Calculated properties

Crystal  Symmetry  Theory  Result
InHI2  Immm  r2SCAN, of the electrons alone, at long wavelengths  refractive index 2.289; birefringence 0.265
YScB4C2  Immm  r2SCAN  formation energy -0.5 eV/atom